Simulation summary

We ran r2SCAN+rVV10 on a surface Rh atom (bonded to 9 Rh, and to Cl of the adsorbate; level with the adsorbate-free surface's top heavy atom; one of 4 alike) beside reacted SiMe2Cl2 (split into C2H6ClSi (on Rh) and Cl (on Rh)) on clean (111) surface of rhodium (1.01 nm⁻² coverage) (remark: other products may be lower) and found that its length of the shortest rhodium–rhodium bond is 2.62 Å, its upper end of the Rh–Rh bond-length range is 2.77 Å and its bond length between surface Rh and adsorbate Cl is 2.43 Å.